gas-phase dissociative ionization e⁻ + ScPhCl2 → ScPhCl + Cl⁺ + 2 e⁻ by r2SCAN-D4//ωB97X-D3(BJ) (remark: not checked against measurements) -> thermochemical threshold energy at 0 K 18.36 eV
the gas-phase dissociative ionization e⁻ + YH(NEtMe)2 → Y(NEtMe)2 + H⁺ + 2 e⁻ by ωB97M-V//ωB97X-D3(BJ) (remark: not checked against measurements) -> thermochemical threshold energy at 0 K 16.62 eV
gas-phase ion-pair formation e⁻ + TiCl3(hfac) → TiCl3⁺ + hfac⁻ + e⁻, hfac: hexafluoroacetylacetonato by r2SCAN-D4//ωB97X-D3(BJ) (remark: not checked against measurements) -> thermochemical threshold energy at 0 K 8.67 eV
gas-phase dissociative ionization e⁻ + PMe2(NEtMe) → PMe2 + NEtMe⁺ (rearranged) + 2 e⁻ by ωB97M-V//ωB97X-D3(BJ) (remark: not checked against measurements) -> thermochemical threshold energy at 0 K 8.16 eV